Computed values

Compound  Space group  System  Theory  Phosphorus–nitrogen distance for the 2 closest nitrogen neighbors [Å]  k_stretch(P–N) for the 2 nearest N atoms [eV/Å²]  P–N distance (3rd nearest N atom) [Å]  k_stretch(P–N) for the 3rd nearest N [eV/Å²]  Separation between phosphorus and its 4th closest neighboring nitrogen atom [Å]  k_stretch(P–N) for the 4th nearest N [eV/Å²]
BN  F-43m  interstitial P, charge +1  hybrid DFT (HSE06)  1.67  20.1  1.73  12.9  1.86  2.0